| Crystal | Symmetry | Case | Theory | Remark | Result | lab value |
|---|---|---|---|---|---|---|
| Zr2TaC | P63/mmc | - | PET-OMat-S (machine-learned potential) | - | GH 54.33 GPa; VRH Young's modulus 145.2 GPa; C11 248.3 GPa; C12 130.7 GPa; C13 80.60 GPa; C33 254.8 GPa | - |
| Hg3S2Se | I-4m2 | - | PBEsol | - | ΔHf -0.18 eV/atom | - |
| 3R graphite (carbon) | - | C2/m symmetry prior to optimization | optB88-vdW | - | bulk modulus B0 156 GPa | C (diamond, Fd-3m): bulk modulus 442 GPa |
| CoCuAl3 | P3m1 | - | PBE | - | V/N 14.3 Å³ per atom | - |
| MnSe | R-3m | +1% biaxial strain in the (0001) plane | MACE-MPA-0 (machine-learned potential) | - | ΔE vs. the undeformed cell 1.214 meV atom⁻¹; mean in-plane normal stress in the tension-positive convention 0.967 GPa | - |
| ordered Ga0.5Al0.5Sb | R3m | - | SevenNet-l3i5 (machine-learned potential) | without LO-TO splitting | highest optical phonon frequency at Γ 264 cm^-1 | - |
| LaScAl2O6 | P4/mmm | pressurized to 10 GPa | LDA | - | calculated energy band gap 1.97 eV | - |
| MgTiNi2Bi2 | R3m | -2% biaxial strain parallel to (0001) | PBEsol | - | V/N 18.3 Å³ per atom | - |